Within r²SCAN, Br1 Cl5 Hg1 In1 Tl1 (space group P1) is found to have a mean electron mass of 0.86 electron masses.
The V_Ge× defect (next to 3 Ge and 1 Si) in Ge2 Si1 (space group P3̄m1) (24-atom cell, Ge-rich) was studied in r²SCAN (remark: doubtful), where its defect formation energy equals 2.77 eV.